Task: estimate the HSE06 ΔSCF on r2SCAN geometries result for a metal with a share of the trapped electrons at interstitial H (charge -1; with two electrons trapped on metals) in a-InGaZnO (In:Ga:Zn = 1:1:2) (remark: not checked against measurements; a learned potential made the glass; most sites may ionize in a larger cell; some sites aren't minima in HSE06; most sites include a lasting rearrangement of the glass; most sites are probably less stable than at charge +1).
Answer: dispersion (1 s.d.) of indium 3d core-level shifts among the 29 such sites occupied by indium 0.36 eV